Simulation summary

compound & symmetry & system & functional & energy relative to the Pbcn structure [meV/atom] \\
\hline
CSe2 & P4_2/mnm & started as P41212 & r²SCAN+rVV10 & 3.39 \\